Simulation summary

When a substrate-free HfO₂ film 8 cation layers thick, cut parallel to the (1̄01) plane of the monoclinic P21/c crystal (lateral cell dimensions optimized, as-cut areas used, no adsorbates) is calculated with LDA on r²SCAN+rVV10 geometries (remark: not checked against measurements), the specific surface energy (mean of both faces) is 1.60 J/m2, the ΔE vs. bulk monoclinic (P21/c) is 433.7 meV per cation and the vacuum-level difference ΔE_vac between the two sides (absolute value) is 0.00 eV.

We ran PBEsol on r²SCAN+rVV10 geometries on a slab model of the antipolar orthorhombic Pbca ZrO₂ (010) surface (free-standing, 6 cation layers) (2 oxygen per 51 Å² of each face exchanged for 2 fluorine apiece, indices for lattice parameters 10.1, 5.3 and 5.1 Å) (remark: not checked against measurements) and found that its specific surface energy (mean of both faces, relative to the crystal and free HF and H2O at 0 K) is -0.05 J/m2, its relative energy (references: monoclinic P21/c bulk, free HF and free H₂O, 0 K) is 27.4 meV per cation, its parent-crystal ΔE vs. bulk monoclinic (P21/c) is 41.0 meV per cation, its total-energy change per oxygen atom of the bare film replaced by 2 F, with uptake of HF and release of H₂O (exothermic if negative) is -2.599 eV and its vacuum-level difference ΔE_vac between the two sides (absolute value) is 0.00 eV.

When a substrate-free Hf₀.₅Zr₀.₅O₂ film 8 cation layers thick, cut parallel to the (1̄01) plane of the monoclinic P21/c crystal (ordering: alternating Hf/Zr planes, surface substitution: O → NH, 1 per face per cell, cell area: 35 Å²) is calculated with one-shot HSE06 on r²SCAN+rVV10 orbitals and geometries (remark: not checked against measurements), the specific surface energy (mean of both faces, relative to the crystal and free NH3 and H2O at 0 K) is 1.83 J/m2, the relative energy (references: monoclinic P21/c bulk, free NH₃ and free H₂O, 0 K) is 499.4 meV per cation and the energy per O-to-NH exchange on the clean film by reaction with NH₃ and loss of H₂O (products minus reactants) is 0.902 eV.